Simulation summary

atomic H adsorbed on Si-terminated NbSi2(10-12) precovered with 11.7 H per nm² (1.53 nm² cell) was studied in r²SCAN+rVV10//rev-vdW-DF2 (remark: the same calculation in rev-vdW-DF2 missed its lab check on clean surfaces), where its formation energy relative to H₂(g) equals 0.04 eV and its change in adsorption energy relative to the clean surface (positive = weaker binding) equals 0.58 eV.